DFT results

At the r2SCAN meta-GGA level, Zr2Au6Zn (space group C2/m) shows a shear modulus of 36.5 GPa, a Young's modulus of 101 GPa, a Poisson's ratio ν of 0.39, a density of 14.5 g/cc, a bulk modulus of elasticity of 145 GPa and a Ranganathan–Ostoja-Starzewski anisotropy index of 3.2.
At the r2SCAN meta-GGA level, Sc2PtZn (space group Fm-3m) shows a shear modulus of 49.8 GPa, a Young's modulus of 131 GPa, a Poisson's ratio ν of 0.31, a density of 8.11 g/cc, a bulk modulus of elasticity of 117 GPa and a Ranganathan–Ostoja-Starzewski anisotropy index of 0.37.
At the r²SCAN+rVV10 level, Sr3BiSe4 (space group I4/mmm) shows a shear modulus of 24.1 GPa, a Young's modulus of 62.4 GPa, a Poisson's ratio ν of 0.29, a density of 5.45 g/cc, a bulk modulus of elasticity of 50.3 GPa and a Ranganathan–Ostoja-Starzewski anisotropy index of 2.3.
At the r²SCAN+rVV10 level, C16H12O (space group P-1) shows a shear modulus of 5.3 GPa, a Young's modulus of 13.7 GPa, a Poisson's ratio ν of 0.30, a density of 1.38 g/cc, a bulk modulus of elasticity of 11.2 GPa and a Ranganathan–Ostoja-Starzewski anisotropy index of 2.3.
According to r2SCAN meta-GGA, ZrCoIrGa (space group F-43m) has a shear modulus of 69.3 GPa, a Young's modulus of 185 GPa, a Poisson's ratio ν of 0.34, a density of 11.3 g/cc, a bulk modulus of elasticity of 188 GPa and a Ranganathan–Ostoja-Starzewski anisotropy index of 0.46.
At the r2SCAN meta-GGA level, Zr6IrPt (space group I4/mmm) shows a shear modulus of 54.0 GPa, a Young's modulus of 142 GPa, a Poisson's ratio ν of 0.31, a density of 9.46 g/cc, a bulk modulus of elasticity of 124 GPa and a Ranganathan–Ostoja-Starzewski anisotropy index of 0.36.
At the r²SCAN+rVV10 level, C14H11NO (space group P2_1) shows a shear modulus of 3.5 GPa, a Young's modulus of 9.5 GPa, a Poisson's ratio ν of 0.37, a density of 1.32 g/cc, a bulk modulus of elasticity of 10.5 GPa and a Ranganathan–Ostoja-Starzewski anisotropy index of 7.0.
At the r2SCAN meta-GGA level, MnNiSn (space group F-43m) shows a shear modulus of 44.3 GPa, a Young's modulus of 116 GPa, a Poisson's ratio ν of 0.31, a density of 7.52 g/cc, a bulk modulus of elasticity of 102 GPa and a Ranganathan–Ostoja-Starzewski anisotropy index of 0.01.